## H-terminated Si(100)-(2×1) (one H per dimer atom), etch step H(g) → H (on the site's neighbour Si), with the surface's Si-Si parted (the first reaction of H• near the Si-Si back bond of (*Si)2(*SiH)SiH; biaxially strained by +2%), 1.23 nm² supercell
r2SCAN+rVV10 results
zero-point correction to the reaction energy (from the separated reactants to the product): 0.19 eV